DFT results

Within r²SCAN+rVV10, NH2 adsorbed on Ru(0001), with a full layer of H in fcc hollows (coverage 0.99 per nm², intact) (remark: at best metastable, as a reacted form is lower in r2SCAN+rVV10; a bond of the surface opens) is found to have a min. d(N–Ru), adsorbate N to surface Ru of 2.09 Å and a largest N-H bond length change upon adsorption of -0.011 Å.
atomic Br adsorbed on Si-terminated HfSi(210) (axes b < c < a) was studied in optB88-vdW//rev-vdW-DF2 (remark: the same calculation in rev-vdW-DF2 missed its lab check), where its adsorption energy E_ads (negative = bound) equals -3.55 eV and its formation energy relative to HBr(g) and H2(g) equals -1.93 eV.
Within r²SCAN, an O atom (bonded to 2 Ga and 1 Zn; 3.81 Å from the defect) at interstitial H (charge -1; as a hydroxyl; nearest metals Ga at 2.4 Å, Ga at 2.6 Å, Zn at 2.9 Å, In at 2.9 Å and Zn at 3.0 Å) in amorphous InGaZnO4 (remark: such values missed their lab check; a learned potential made the glass; it may ionize in a larger cell; metals trap two of the electrons, and in HSE06 such forms are almost never as stable as charge +1; includes a lasting rearrangement of the glass) is found to have a ¹⁷O quadrupolar coupling constant C_Q of 3.84 MHz and a quadrupolar asymmetry of 0.26.
Within harmonic transition-state theory on r²SCAN+rVV10//rev-vdW-DF2, the reaction Mo(PhEt)2* → Mo(cyclo[C(CHCH3)CHCHCHCHCH])(PhEt)* + H* on Mo(321) (PhEt: ethylbenzene) (remark: the same calculation in rev-vdW-DF2 missed its lab check on barriers; close to its periodic image, so may depend on the cell's size) is found to have a log10(k_rev/s⁻¹) at 300 °C, per site at unit coverages of 1.3.